DFT results

| formula | space group | method | remark | frequency-doubling coefficient d31 [pm/V] | frequency-doubling coefficient d33 [pm/V] | frequency-doubling coefficient d32 [pm/V] |
|---|---|---|---|---|---|---|
| InP4N7 | No. 31 | DFT (r2SCAN) | signs depend on the cell's orientation | -7.25 | 4.10 | -1.99 |